Within PBE+D3(BJ), a 2D sheet of silver(II) fluoride (AgF2) in #14 (2 layers) is found to have a DOS near EF (about ±0.2 eV) of 0.631 states/eV per atom.
Within PET-OMat-S (machine-learned potential), Re4Y2SiGeC2 in #38 (remark: doubtful: the cell and its end members may not have kept one structure) is found to have a formation energy referenced to the Cmcm phases of YRe2SiC and YRe2GeC of -1.156 meV/atom.
A 2D sheet of 1T-platinum diselenide in #164 (1 layer) was studied in LDA, where its ionization energy equals 5.9 eV.
CdHgZn3S5 in R3m was studied in PET-OMAD-S (machine-learned potential), where its Voigt–Reuss–Hill shear modulus equals 24.49 GPa, its Young's modulus (Voigt–Reuss–Hill average) equals 65.51 GPa, its elastic stiffness coefficient c11 equals 97.90 GPa, its elastic stiffness coefficient c12 equals 51.81 GPa, its elastic stiffness coefficient c13 equals 45.23 GPa and its elastic stiffness coefficient c33 equals 127.4 GPa.
Within MACE-MPA-0 (machine-learned potential), Sc substituting for Ti in TiAsCl in P3m1 (under -1% of biaxial strain in the (0001) plane, 1 in 9) (remark: doubtful: it includes the strain energy of another functional's geometry) is found to have a substitution energy E_sub of -0.9 eV.
the SnSrS3 (010) surface in #62 (5.8 Å film) was studied in PBEsol, where its specific surface energy equals 0.6 J/m^2.
Neutral boron in an interstitial position in beryllium (Be) in #194 (72-atom cell, from the pure elements) was studied in PBE+rVV10L (remark: doubtful: it includes the strain energy of another functional's geometry), where its E_f equals 3.7 eV.
Within PBEsol, AlGaB2N4 in #156 is found to have a lattice parameter a of 2.862 Å, a cell parameter along the c axis of 9.461 Å, a volumetric mass density of 4.315 g cm⁻³, an average nearest-neighbour interatomic distance of 1.646 Å and a smallest interatomic separation of 1.508 Å.
TiHfSi2O8 in #1 was studied in LDA (remark: doubtful: it includes the strain energy of another functional's geometry), where its formation energy referenced to the C2 phases of TiSiO4 and HfSiO4 equals -1.628 meV/atom.
A neutral manganese monovacancy in manganese selenide (MnSe) in #166 (28-atom cell) was studied in PBEsol (remark: doubtful: the moment doesn't fit the electron count, so bands are partly filled on this k-mesh), where its calculated highest occupied to lowest unoccupied eigenvalue gap equals 0.000 eV.
Within revPBE, Mo2Ta3C5 in #71 is found to have a DOS near EF (about ±0.4 eV) of 0.463 states/eV per atom.
A neutral antimony monovacancy (site 2 of 3) in Pt2SrBaSb6 in #5 (30-atom cell, from the pure elements) was studied in PET-OMAD-S (machine-learned potential), where its E_f equals 0.7 eV.